First-principles data

Task: estimate the transition-state theory on optB88-vdW//r2SCAN+rVV10 result for the reaction O-[C3H9Si]* + TaCl5 → O-TaCl4* + [C3H9Si]Cl at a full inhibitor layer of (dimethylamino)trimethylsilane (bound by SiMe3(NMe2) + H* → SiC3H9* + C2H7N; 0.7 per nm²) on methylated a-SiO2 (SiOCH model) with 2.8 Si-CH3 and 1.4 OH per nm² (1.45 nm² supercell, gas pressure 10 Pa) (remark: not checked against measurements; one patch of a glass that a learned potential made; the slab may have a lower form; with estimated vibrations).
Answer: Arrhenius activation energy of the reaction from the adsorbed state (400 °C) 1.64 eV, log10 of the rate constant of the reaction from the adsorbed state in s⁻¹ (400 °C) -0.1, log10 of the reverse rate constant in s⁻¹ (400 °C) -1.2 and log10 of the reaction probability per collision (400 °C) -12.6

Q: What does transition-state theory on rev-vdW-DF2//r2SCAN+rVV10 give for the reaction RuCpEt(CO)2 → RuC9H10O2* (in which the surface's Si-N bond parts; RuCpEt(CO)2 = dicarbonyl(cyclopentadienyl)(ethyl)ruthenium) on amorphous Si3N4 with 4.3×10¹⁴ cm⁻² NH2 and 4.3×10¹⁴ cm⁻² NH (1.16 nm² supercell, gas pressure 10 Pa) (remark: this method missed its lab check on sticking probabilities; its edge-sharing tetrahedra may be unusually reactive; one patch of a glass that a learned potential made; the slab has a lower form)?
A: The Arrhenius activation energy of the reaction from the adsorbed state (250 °C) is 1.07 eV, the log10 of the rate constant of the reaction from the adsorbed state in s⁻¹ (250 °C) is 0.8, the log10 of the reverse rate constant in s⁻¹ (250 °C) is 2.3 and the log10 of the forward rate per site in s⁻¹, ignoring the reverse reaction (250 °C) is -7.0.